alpha-aluminum(III) oxide, beryllium at the aluminum position, charge state +1, total spin 1, approximate point group C1 by PBEsol on HSE06 geometries -> net spin on all the Al atoms -0.02 electrons, net spin on all the Be atoms 0.00 electrons, net spin on all the O atoms 2.02 electrons
wurtzite aluminium nitride [P63mc], strontium at the aluminum position, spin-3/2 center with charge +2, near-Cs symmetry by PBEsol on HSE06 geometries (remark: the ground state is unsure) -> net spin on all the Al atoms 0.05 electrons, net spin on all the N atoms 2.80 electrons, net spin on all the Sr atoms 0.15 electrons